DFT results

## tetragonal CuIn₃ (I4/mmm)
SevenNet-l3i5 (machine-learned potential) results
volume per atom: 22.7 Å³ per atom

## orthorhombic BaF₄Zn (Cmc2₁), uniaxially strained by +0.5% along [100]
r2SCAN meta-GGA results
low-frequency dielectric constant: 12.2

## Al3Ni (Pm-3m)
EAM (force field) results
volume per atom: 15.4 Å³ per atom

## VN (P63/mmc)
r2SCAN meta-GGA results
ρ: 6.256 g/cm³
⟨dNN⟩: 2.063 Å
cell length a: 2.749 Å
lattice parameter c: 5.270 Å
smallest separation between any vanadium atom and another atom: 2.063 Å
experimental value: VN (Fm-3m): density = 6.13 g/cm³ (298 K)

## rhombohedral F₁₂HfWZr₂ (R3̄m), uniaxially strained by -1.5% along [11̄00]
PET-OMat-S (machine-learned potential) results
E_strain: 0.003 meV per atom
uniaxial normal stress (compression negative): 0.027 GPa

## Al2NCl (P3m1), on the lattice of Ga2NCl
rVV10 results
remark: doubtful
average DOS within approximately ±0.4 eV of the Fermi level: 0.100 states/eV per atom

## orthorhombic GePt₂ (Pnma), using the Co₂Ge cell parameters
DFT (PBE) results
average DOS within approximately ±0.4 eV of the Fermi level: 0.314 states/eV per atom

## tetragonal Fe₂OSe (I4̄m2)
r2SCAN meta-GGA results
remark: not the ground state
average DOS within approximately ±0.2 eV of the Fermi level: 0.640 states/eV per atom
⟨vF⟩: 2.324 10⁵ m/s
spin polarization near the Fermi level: -45.05 %
highest spin magnetic moment among all atomic sites: 3.071 μB